r2SCAN predicts that BaIrGa2 in Cmcm, no. 63 has a stiffness matrix element C44 of 26.4 GPa, a stiffness matrix element C55 of 52.5 GPa and a stiffness matrix element C66 of 14.9 GPa. r2SCAN predicts that FePt3Al in C2/c, no. 15 has a stiffness matrix element C11 of 330 GPa, a stiffness matrix element C12 of 179 GPa, a stiffness matrix element C13 of 149 GPa, a stiffness matrix element C22 of 283 GPa, a stiffness matrix element C23 of 161 GPa and a stiffness matrix element C33 of 352 GPa. r2SCAN gives La3Pd4Au2 in C2/m a stiffness matrix element C46 of 8.1 GPa. r2SCAN predicts that YZrZn2 in P4/mmm, no. 123 has a stiffness matrix element C11 of 165 GPa, a stiffness matrix element C12 of 24.7 GPa, a stiffness matrix element C13 of 68.0 GPa, a stiffness matrix element C33 of 102 GPa, a stiffness matrix element C44 of 55.8 GPa and a stiffness matrix element C66 of 17.5 GPa. r2SCAN gives Y2Co2Ge2C in C2/m a stiffness matrix element C11 of 226 GPa, a stiffness matrix element C12 of 50.0 GPa, a stiffness matrix element C13 of 54.4 GPa, a stiffness matrix element C22 of 228 GPa, a stiffness matrix element C23 of 102 GPa and a stiffness matrix element C33 of 192 GPa. r2SCAN predicts that LaInGaSn in Pmmm, no. 47 has a stiffness matrix element C44 of 38.3 GPa, a stiffness matrix element C55 of 32.7 GPa and a stiffness matrix element C66 of 34.6 GPa. r2SCAN predicts that CuMg2IrO6 in P21/c has a stiffness matrix element C44 of 67.3 GPa, a stiffness matrix element C55 of 64.0 GPa, a stiffness matrix element C66 of 95.0 GPa, a stiffness matrix element C15 of -9.8 GPa, a stiffness matrix element C25 of 24.8 GPa and a stiffness matrix element C35 of 3.6 GPa. r2SCAN predicts that YNiCu2Zn in Imm2 has a stiffness matrix element C44 of 40.2 GPa, a stiffness matrix element C55 of 39.7 GPa and a stiffness matrix element C66 of 26.3 GPa. r2SCAN predicts that ordered ScRh2Ge0.5Si0.5 in Amm2, no. 38 has a stiffness matrix element C11 of 352 GPa, a stiffness matrix element C12 of 119 GPa, a stiffness matrix element C13 of 135 GPa, a stiffness matrix element C22 of 227 GPa, a stiffness matrix element C23 of 128 GPa and a stiffness matrix element C33 of 250 GPa. r2SCAN+rVV10 predicts that Ag2MnGeSe4 in Pmn2_1, no. 31 has a stiffness matrix element C11 of 67.1 GPa, a stiffness matrix element C12 of 40.7 GPa, a stiffness matrix element C13 of 33.5 GPa, a stiffness matrix element C22 of 71.3 GPa, a stiffness matrix element C23 of 45.0 GPa and a stiffness matrix element C33 of 82.1 GPa. r2SCAN predicts that CaMgSi2O6 in C2/c, no. 15 has a stiffness matrix element C11 of 96.9 GPa, a stiffness matrix element C12 of 75.2 GPa, a stiffness matrix element C13 of 51.3 GPa, a stiffness matrix element C22 of 126 GPa, a stiffness matrix element C23 of 76.7 GPa and a stiffness matrix element C33 of 290 GPa. r2SCAN predicts that HfPt6Sn in P4/mmm, no. 123 has a stiffness matrix element C11 of 318 GPa, a stiffness matrix element C12 of 190 GPa, a stiffness matrix element C13 of 187 GPa, a stiffness matrix element C33 of 307 GPa, a stiffness matrix element C44 of 93.3 GPa and a stiffness matrix element C66 of 108 GPa.